We ran Stillinger-Weber (force field) on ordered Hg0.5Zn0.5S (space group P63mc) (+2.4% [11-20] uniaxial strain, lateral dimensions fixed) (remark: without LO-TO splitting) and found that its highest zone-center phonon frequency is 438 cm-1.
When rubidium lutetium selenide (RbLuSe2) (space group R-3m) (strained +4.5% in shear between [11-20] and [1-100]) is calculated with SevenNet-0 (machine-learned potential) (remark: without LO-TO splitting), the highest zone-center phonon frequency is 159 cm-1.
When Ba2Ti2Se3Te3 (space group P-6m2) is calculated with MACE-MPA-0 (machine-learned potential) (remark: without LO-TO splitting), the highest zone-center phonon frequency is 259 cm-1.
When NiAs-type SnCu (uniaxial strain ∥ [0001]: -4.5%) is calculated with PBEsol (remark: without LO-TO splitting), the highest zone-center phonon frequency is 296 cm-1.